Calculated properties

## Ir2CoPt in R3m, neutral Co vacancy (V_Co), 36-atom cell, from the pure elements
HSE06 results
remark: doubtful: it includes the strain energy of another functional's geometry
formation energy: 2.09 eV

## LaNi2BiSb in P4/nmm, (100) facet, 6.8 Å film
MS-PBEl results
work function φ: 3.80 eV

## YAg2Si2 in I4/mmm, Sr at the Y position (Sr_Y), 1 in 5
r2SCAN+rVV10 results
ΔE_sub: 0.63 eV

## antifluorite Mg2Si, (311) facet, 17.2 Å film
r2SCAN results
surface energy per unit area: 1.31 J m⁻²

## AgZnGaSe3 in Cm, (010) surface, 10.0 Å film
PBEsol+D3(BJ) results
EA: 4.28 eV

## InGaAsSb in P222_1, Se at the Sb position (Se_Sb), 1 in 8
r2SCAN+SOC results
remark: doubtful: it includes the strain energy of another functional's geometry
ΔE_sub: -0.28 eV

## Ti5WMn4 in P4/mmm, (110) facet, 6.3 Å film
r2SCAN results
remark: doubtful
work function φ: 4.47 eV

## BaCuCrTe3 in P21/m
PBEsol results
remark: without LO-TO splitting
highest optical phonon frequency at Γ: 226 cm⁻¹